Calculated properties

With rev-vdW-DF2, we obtain for an ordered monolayer of the phosphonic acid C12H27O3P (R-PO(OH)2 → RPO3H* + H*, R = dodecyl, H* on a surface anion) on bare tetragonal SrTiO3(001), SrO-ended (remark: not checked against measurements; a small difference, which magnifies errors; at one density or more, protons moved, so the layer isn't quite the equation's product; at one density or more, includes a rearrangement of the surface) a reaction energy ΔE$_r$ per molecule inserted into the monolayer (from 2.20 to 3.30 molecules/nm², negative if downhill) of -3.7 eV and a reaction energy ΔE$_r$ per molecule inserted into the monolayer (from 3.30 to 4.95 molecules/nm², negative if downhill) of -2.9 eV.
With rev-vdW-DF2, we obtain for an ordered monolayer of the phosphonic acid C11H23O3P (R-PO(OH)2 → RPO3H* + ½ H2, R = undec-10-enyl) on pristine NiAl(110) (remark: not checked against measurements; a small difference, which magnifies errors) a reaction energy ΔE$_r$ per molecule inserted into the monolayer (from 3.46 to 4.33 molecules/nm², negative if downhill) of -3.6 eV.
Calculations on an ordered monolayer of the alcohol C4H10O (R-OH → RO* + ½ H2, R = butyl) on clean Rh(111) with BEEF-vdW on rev-vdW-DF2 geometries (remark: not checked against measurements; a small difference, which magnifies errors) yield a reaction energy ΔE$_r$ per molecule inserted into the monolayer (from 4.02 to 4.60 molecules/nm², negative if downhill) of 0.4 eV and a reaction energy ΔE$_r$ per molecule inserted into the monolayer (from 4.60 to 5.36 molecules/nm², negative if downhill) of 0.6 eV.
With BEEF-vdW on rev-vdW-DF2 geometries, we obtain for an ordered monolayer of the phosphonic acid C18H39O3P (R-PO(OH)2 → RPO3H* + ½ H2, R = octadecyl) on clean Pt(111) (remark: not checked against measurements; a small difference, which magnifies errors; at one density or more, includes a rearrangement of the surface) a reaction energy ΔE$_r$ per molecule inserted into the monolayer (from 4.28 to 5.00 molecules/nm², negative if downhill) of 0.6 eV.
With BEEF-vdW on rev-vdW-DF2 geometries, we obtain for an ordered monolayer of the aminosilane C10H16F9NSi (O-H* + R-SiMe2(NMe2) → O-SiMe2R* + HNMe2, R = 1H,1H,2H,2H-perfluorohexyl) on SiO$_2$(0001) (α-quartz, 9.7 geminal SiOH/nm²) (remark: not checked against measurements; a small difference, which magnifies errors) a reaction energy ΔE$_r$ per molecule inserted into the monolayer (from 1.95 to 2.44 molecules/nm², negative if downhill) of -0.6 eV and a reaction energy ΔE$_r$ per molecule inserted into the monolayer (from 2.44 to 3.25 molecules/nm², negative if downhill) of 2.4 eV.
With optB88-vdW on rev-vdW-DF2 geometries, we obtain for an ordered monolayer of the amine C10H6F17N (R-NH2 → RNH2*, R = 1H,1H,2H,2H-perfluorodecyl) on clean Pd(111) (remark: not checked against measurements; r2SCAN+rVV10's magnetism here may be an artefact; a small difference, which magnifies errors) a reaction energy ΔE$_r$ per molecule inserted into the monolayer (from 2.54 to 3.05 molecules/nm², negative if downhill) of -1.7 eV and a reaction energy ΔE$_r$ per molecule inserted into the monolayer (from 3.05 to 3.81 molecules/nm², negative if downhill) of -2.1 eV.
Calculations on an ordered monolayer of the sulfonic acid C18H38O3S (R-SO3H → RSO3* + H*, R = octadecyl, H* on a surface anion) on pristine GaN(10$\bar{1}$0) with r²SCAN+rVV10 on rev-vdW-DF2 geometries (remark: not checked against measurements; a small difference, which magnifies errors) yield a reaction energy ΔE$_r$ per molecule inserted into the monolayer (from 2.43 to 3.04 molecules/nm², negative if downhill) of -5.4 eV and a reaction energy ΔE$_r$ per molecule inserted into the monolayer (from 3.04 to 4.06 molecules/nm², negative if downhill) of -4.7 eV.
Calculations on an ordered monolayer of the carboxylic acid C13H26O2 (R-COOH → RCOO* + H*, R = dodecyl, H* on a surface anion) on clean rutile TiO$_2$(110) with rev-vdW-DF2 (remark: not checked against measurements; sensitive to the slab's thickness; a small difference, which magnifies errors) yield a reaction energy ΔE$_r$ per molecule inserted into the monolayer (from 2.61 to 3.49 molecules/nm², negative if downhill) of -2.4 eV.